- HfPt3S8 in P-3m1: LDA (remark: doubtful: it relaxed to a cell whose proportions differ from the given one's by over 8%) E_f -0.8 eV atom⁻¹
- rhombohedral MnHfF₆ in R3̄, rhombohedral: r²SCAN E_f -3.6 eV atom⁻¹